Calculations on an ordered substitutional alloy with Al occupying 1/4 of the Ga sites in gallium(III) arsenide (space group F-43m) (neutral Ga3AlAs4 supercell, space group P-43m, (111)[11-2] shear, all other stress components relaxed) with PBEsol yield a true shear stress (at 1.4% shear strain) of 0.48 GPa, a true shear stress (at 3.5% shear strain) of 1.15 GPa, a true shear stress (at 7% shear strain) of 2.14 GPa, a true shear stress (at 10.5% shear strain) of 2.98 GPa, a true shear stress (at 14% shear strain) of 3.67 GPa and a true shear stress (at 17.5% shear strain) of 4.23 GPa.

With ωB97X-D3(BJ), we obtain for gaseous InMe(NEtMe)⁺ (singlet, cation of: (ethylmethylamido)(methyl)indium) a zero-point energy of 4.002 eV.

With PBEsol (partly with r²SCAN force constants) + T-matrix and Boltzmann transport, we obtain for In-site Li in IGZO (space group R3m) (ordered structure, -2 charge state, defect concentration 1×10²⁰ cm⁻³, electron-phonon scattering neglected) (remark: the same calculation in r2SCAN missed its lab check on dopants that give free carriers; the defect's scattering is probably a little low; the real, disordered material conducts heat much less well; rough, as an atom is too loosely held to be harmonic) a lattice thermal conductivity at 300 K (perpendicular to c) of 19.7 W/(m K) and a lattice thermal conductivity at 300 K (along c) of 16.0 W/(m K).

With transition-state theory on rev-vdW-DF2//r²SCAN+rVV10, we obtain for the reaction [C5HF6O2]* + MoCl5 → Cl* + [C5HF6O2]MoCl4 at a full inhibitor layer of hexafluoroacetylacetone (enol) (bound by Hhfac + OH* → C5HO2F6* + H2O; 2.7 per nm²), less one molecule per cell, on amorphous Al2O3 surface with an OH density of 7.2 nm⁻² (A = 1.11 nm², P = 10 Pa) (remark: not checked against measurements; from a constrained structure, not a true saddle; one patch of a glass that a learned potential made; the slab has a lower form; the true top may be higher; with estimated vibrations) a log10 of the rate constant of the reaction from the adsorbed state in s⁻¹ (400 °C) of 3.8.

With r²SCAN+rVV10, we obtain for a free-standing ZrO2 slab (parent phase: polar orthorhombic Pca21, orientation: (100), cation layers: 6) (polar along c, each face carrying 2 H2O per 26 Å² surface cell) (remark: not checked against measurements) an effective coordination number in cation layer 1 (counted from the surface, mean of both faces) of 6.5, an effective coordination number in cation layer 2 (counted from the surface, mean of both faces) of 6.6 and an effective coordination number in cation layer 3 (counted from the surface, mean of both faces) of 6.7.

Calculations on CH2CCH(ads) → CH2C(ads) + CH(ads) on Ru(0001) with optB88-vdW//rev-vdW-DF2 (remark: the same calculation in rev-vdW-DF2 missed its lab check) yield an activation barrier from the adsorbed reactant of 0.76 eV.

Calculations on an In atom (bonded to 5 O at 2.04 to 2.33 Å) in indium zinc oxide (amorphous, 1 In per 1 Zn) (sample 2, generated by quenching, no defect introduced) with LAK on r²SCAN geometries (remark: such values missed their lab check, which had only other elements; a learned potential made the glass; the sign means little, as η is near 1) yield a quadrupole coupling C_Q of ¹¹⁵In of -273 MHz.

Calculations on the reaction O-[C3H9Si]* + MoCl5 → O-MoCl4* + [C3H9Si]Cl at a full inhibitor layer of (dimethylamino)trimethylsilane (bound by SiMe3(NMe2) + H* → SiC3H9* + C2H7N; 2.8 per nm²) on amorphous SiO2 surface with an OH density of 4.1 nm⁻² (A = 1.45 nm², P = 10 Pa) with transition-state theory on rev-vdW-DF2//r²SCAN+rVV10 (remark: not checked against measurements; one patch of a glass that a learned potential made; the slab has a lower form; with estimated vibrations) yield a Arrhenius activation energy of the reaction from the adsorbed state (400 °C) of 1.71 eV, a log10 of the rate constant of the reaction from the adsorbed state in s⁻¹ (400 °C) of -0.6, a log10 of the reverse rate constant in s⁻¹ (400 °C) of 3.9 and a log10 of the reaction probability per collision (400 °C) of -14.4.

With rev-vdW-DF2//r²SCAN+rVV10, we obtain for the removal of one surface atom as AlH3(g) on initially clean Al(111) after adsorption of 3.6 H atoms per nm² (cell area 0.83 nm²) (remark: not checked against measurements; an upper bound) a removal energy (at the easiest site found, with any ligands taken from the surface) of 1.11 eV.

Calculations on an isolated [111] nanowire with a diameter of 0.96 nm, made of ruthenium monoaluminide (space group Pm-3m) (periodic Al14Ru14 cell of 28 atoms, current parallel to the wire, at 300 K) with r²SCAN (remark: not checked against measurements; magnetic here, unlike the bulk, perhaps spuriously; functionals differ widely on its moments) yield a ballistic conductance (Fermi level shifted by -0.2 eV) of 5.53 G₀, a ballistic conductance (Fermi level shifted by -0.1 eV) of 5.34 G₀, a ballistic conductance (Fermi level shifted by +0.1 eV) of 3.88 G₀ and a ballistic conductance (Fermi level shifted by +0.2 eV) of 5.73 G₀.

Calculations on a primary Si recoil in ordered Si0.5Ge0.5 (space group F-43m) (single 15.7 eV recoil event, 4 Ge nearest neighbours, 144-atom supercell at 0 K, initial velocity ~3° from [111] and 3° from the vector to one of those neighbours, aimed to miss the Ge atom 2.4 Å ahead by 0.1 Å) with HSE06 on r²SCAN geometries (remark: not checked against measurements) yield an energy stored in the relaxed damage of 7.13 eV.

Calculations on the intermediate in the aqueous cleavage of the Si-O bond of SiH2(OH)-OSiH3 (a cluster model of hydrogen silsesquioxane) by HF2⁻ (3 further explicit waters, etchant at 1 mol/L, associative path; at this point: adduct) with ωB97M-V/SMD//B3LYP-D4 yield a Si-O Wiberg bond order (bond to the leaving group) of 0.51, an intrinsic atomic orbital charge on the central Si of 1.41 e, an intrinsic atomic orbital charge on the leaving O of -1.02 e and a Si-F Wiberg bond order (new bond) of 0.44.

With ωB97M-V/C-PCM//B3LYP-D4, we obtain for the aqueous oxidation of the Ge-Si bond of Ge(SiH3)(OH)2-SiH3 (a cluster model of SiGe) by peracetic acid with HF (stepwise oxidation mechanism, with 3 additional explicit waters, etchant as a preformed complex at 1 M) (remark: this method missed its lab check) a Gibbs energy of the reactant complex relative to the separated reactants (25 °C) of 22.4 kJ/mol, a Gibbs energy of the first transition state relative to the separated reactants (Si-O forms, 25 °C) of 84.8 kJ/mol, a Gibbs energy of the intermediate relative to the separated reactants (with the bond whole, 25 °C) of 67.0 kJ/mol, a Gibbs energy of the second transition state relative to the separated reactants (Ge-O forms, Ge-Si breaks, O-O breaks and H transfer, 25 °C) of 74.9 kJ/mol and a Gibbs energy of the product complex relative to the separated reactants (25 °C) of -448.6 kJ/mol.

Calculations on Si-site Bi in beta-trisilicon tetranitride (space group P63/m) (most favourable atomic arrangement for each defect charge) with HSE06 (remark: not checked against measurements) yield a change in formation energy at a hydrostatic volume change of -1.5% (charge +1, Fermi level at the valence band top) of 322 meV, a change in formation energy at a hydrostatic volume change of +1.5% (charge +1, Fermi level at the valence band top) of -315 meV, a change in formation energy at -2% biaxial strain in the (001) plane (charge +1, Fermi level at the valence band top) of 647 meV, a change in formation energy at +2% biaxial strain in the (001) plane (charge +1, Fermi level at the valence band top) of -647 meV, a change in formation energy at -1% strain under uniaxial stress along [100] in the most favourable orientation (charge +1, Fermi level at the valence band top) of 80 meV and a change in formation energy at +1% strain under uniaxial stress along [100] in the most favourable orientation (charge +1, Fermi level at the valence band top) of -111 meV.

With RPBE//rev-vdW-DF2, we obtain for NO adlayer on the Mo(321) surface (A = 1.11 nm²) (remark: at best metastable in rev-vdW-DF2) a mean adsorption energy per adsorbate (negative if bound) (0.9 per nm²) of -2.79 eV and a mean adsorption energy per adsorbate (negative if bound) (3.6 per nm²) of -2.93 eV.

Calculations on the ionization equilibrium [Ge(H3SiO4)(OH)4]⁻ ⇌ H⁺ + [Ge(H2SiO4)(OH)4]²⁻ in water (ligand, in any protonation state: silicate) with LC-ωPBE-D3(BJ)/SMD//B3LYP-D4 with no outer waters and a literature proton hydration energy (remark: the same calculation in ωB97M-V/SMD missed its lab check; the method's mean absolute error on like measurements is 4.1 log units) yield a pKa at 25 °C of 18.2.

Calculations on the etch step HF(g) → F (on 1 Ga) + H (on 1 O) (HF splitting its H-F bond, starting over Ga and O) on fluorinated β-Ga2O3(010), with 2.9 terminal F and 8.7 bridging F per nm² (in-plane cell area of 1.37 nm²) with r²SCAN+rVV10 (remark: the surface is metastable, as it has a lower form; charges from the smooth valence density) yield a total Bader charge of the atoms that came from the gas (at the transition state) of -0.05 e and a total Bader charge of the atoms that came from the gas (with the products adsorbed) of -0.06 e.

With ωB97X-D3(BJ), we obtain for gaseous BMeI2 (name: diiodo(methyl)borane) a Hirshfeld charge on the B atom of 0.09 e, a Hirshfeld charge on the methyl ligand of -0.04 e and a Hirshfeld charge on each I atom of -0.03 e.

Calculations on a surface Al atom (bonded to 6 Ni and 4 Al, and to Br of the adsorbate; level with the adsorbate-free surface's top heavy atom) beside adsorbed atomic Br on bare NiAl(110) (coverage 1.08 per nm²) with r²SCAN ΔSCF on r²SCAN+rVV10 geometries (remark: its lab check passed, but had no case like this; its calibration, in a metal, may not carry over) yield a core-level Al 2p3/2 binding energy (from the Fermi level, calibrated to one measured line) of 72.81 eV.

With rev-vdW-DF2 on r²SCAN+rVV10 geometries, we obtain for the reaction Al-O + HF → Al-F + H-O of one molecule with one Al-O bond in amorphous Zr2Al2O7 (at one 1.84 Å bond picked for a low transition state, with the attacked Al bonded to 5 O, and the leaving O to 2 Al and 1 Zr at angles of 99° and 106° to the bond) (remark: the same calculation in r2SCAN+rVV10 missed its lab check on reaction energies; a learned potential made the glass; other bonds change too; the search is unsure in glasses with a metal; the molecule falls apart with no barrier; the attacked bond doesn't fully break) a reaction energy (from the free gas and the empty glass, negative if favourable) of -0.98 eV.

Calculations on the reaction TaCl5(g) + 9 SiH2I2(g) → TaSi2(s) + 9/2 SiI4(g) + 5/2 SiCl2(g) + 9 H2(g) with RPBE//rev-vdW-DF2 (remark: this method missed its lab check, putting depositions too far uphill) yield an electronic reaction energy of 2.77 eV, a reaction free energy with each gas at 1 bar (200 °C) of -0.27 eV, a reaction free energy with each gas at 1 bar (300 °C) of -0.82 eV and a reaction free energy with each gas at 1 bar (400 °C) of -1.39 eV.

Calculations on an O atom (bonded to 1 Ti at 1.93 Å and 2 Hf at 2.13 to 2.25 Å; 3.1 Å from the defect's centre; 2.1 Å into the monoclinic HfO2(010) from the electrode's outer plane) at O on N's site (in the electrode's outer plane) in a stack of monoclinic HfO2(010) sandwiched between TiN(001) electrodes with an excess of 3.7 O atoms/nm² with r²SCAN ΔSCF (remark: atoms' shifts narrowly missed their lab check; one small model of the interface) yield a core-level O 1s binding-energy shift (relative to the same atom without the defect) of 0.05 eV.

With r²SCAN, we obtain for H migration by the interstitial mechanism in Ta2C (space group P-3m1) (at the highest saddle for diffusion within the (001) plane, H next to 3 Ta) a vibrational energy ħω of H in the fixed host (lower of two modes across the path) of 198 meV and a vibrational energy ħω of H in the fixed host (higher of two modes across the path) of 242 meV.

Calculations on the H-elimination step cyclo[C(CH3)CH2CH2CH2CH2]* → cyclo[C(CH3)CH2CH2CH2CH]* + H* on an Rh(211) slab with harmonic transition-state theory on RPBE//rev-vdW-DF2 yield a log10 of the forward rate constant in s⁻¹ (200 °C) of 13.0, a log10 of the forward rate constant in s⁻¹ (300 °C) of 13.0, a log10 of the forward rate constant in s⁻¹ (400 °C) of 13.0 and a log10 of the backward rate constant in s⁻¹ (300 °C, per site at unit coverages) of 6.9.

Calculations on the reaction AlH2(Cp)* → AlH2* + (Cp)* on Al/Co-terminated CoAl(110) with harmonic transition-state theory on optB88-vdW//rev-vdW-DF2 (remark: the same calculation in rev-vdW-DF2 missed its lab check on barriers; the program warned about an electronic state) yield a log10 of the forward rate constant in s⁻¹ (200 °C) of 6.9, a log10 of the forward rate constant in s⁻¹ (300 °C) of 8.0, a log10 of the forward rate constant in s⁻¹ (400 °C) of 8.9, a log10 of the backward rate constant in s⁻¹ (300 °C, per site at unit coverages) of 9.3 and a log10 of the reaction probability per collision from the gas (300 °C) of 0.0.

Calculations on Si(100)-(2×1) with one NH2 and one H on each dimer (NH2 all on the same side of the row) and adsorbed CF4 (associative (non-dissociative) adsorption at 0.85 nm⁻²) with r²SCAN+rVV10 yield a deformation energy of the surface of 0.00 eV, a deformation energy of the adsorbate of 0.00 eV, an interaction energy of the deformed adsorbate and surface of -0.18 eV, a nonlocal dispersion term of the adsorption energy of -0.12 eV, a zero-point energy change on adsorption of 0.01 eV and a highest harmonic wavenumber of the adsorbate of 1239 cm-1.

With r²SCAN, we obtain for interstitial H in non-crystalline Ga-Zn oxide of metal ratio Ga:Zn = 5:1 (H attached to both Ga (1.60 Å) and Zn (2.05 Å), 2.47 Å from the closest O, charge state q = -1) (remark: a learned potential made the glass; this method's wavenumbers just missed their lab check) a highest harmonic wavenumber of H of 1736 cm-1 and a Bader charge of H of -0.42 e.

Calculations on an O atom (bonded to 3 In and 1 Zn; 3.36 Å from the defect) at interstitial H (charge +1; as a hydroxyl; nearest metals In at 2.7 Å, In at 2.7 Å, In at 2.8 Å, In at 3.0 Å and In at 3.1 Å) in amorphous In-Ga-Zn oxide (In:Ga:Zn = 4:1:1) with r²SCAN (remark: such values missed their lab check; a learned potential made the glass; the structure isn't a minimum in HSE06; includes a lasting rearrangement of the glass) yield a quadrupole coupling C_Q of ¹⁷O of -1.20 MHz and a field-gradient asymmetry η of 0.72.

With r²SCAN on r²SCAN+rVV10 geometries, we obtain for O in place of N at the 180° domain wall on (21-30) in wurtzite AlN (an IDB* with a kink every 2½ cells, whose step moves those kinks, charge +1, one defect per 82 Å² of wall) (remark: not checked against measurements) a barrier for the same area of wall without the defect of 1.027 eV.

With DD-RSH-CAM, we obtain for Sn on As's site in CuAu-ordered GaAlAs2 (space group P-4m2) (an ordered alloy) a distance from the Sn atom to its nearest neighbour, Al (charge 0) of 2.58 Å and a displacement of the Sn atom from the lattice site (charge 0) of 0.09 Å.

With HSE06 on r²SCAN geometries, we obtain for an In atom (bonded to 5 O at 1.99 to 2.30 Å) in amorphous In-Ga-Zn oxide (In:Ga:Zn = 5:1:3) (defect-free, quenched sample 3) (remark: such values missed their lab check, which had only other elements; a learned potential made the glass) a quadrupole coupling C_Q of ¹¹⁵In of 171 MHz.

Calculations on the surface reaction AlHCl_ads → AlH_ads + Cl_ads on IrAl(110), Al/Ir termination with harmonic transition-state theory on r²SCAN+rVV10//rev-vdW-DF2 (remark: the same calculation in rev-vdW-DF2 missed its lab check on barriers; a bond is so stretched that an adsorbate may be little more than its pieces) yield a log10 of the forward rate constant in s⁻¹ (200 °C) of -1.3, a log10 of the forward rate constant in s⁻¹ (300 °C) of 1.1 and a log10 of the forward rate constant in s⁻¹ (400 °C) of 2.7.